crystal; space group; system; method; density of states within about 0.2 eV of the Fermi level [states/eV per atom]
TaPt2 (001) surface; Cmcm, no. 63; 9.5 Å thick film; HSE06; 0.427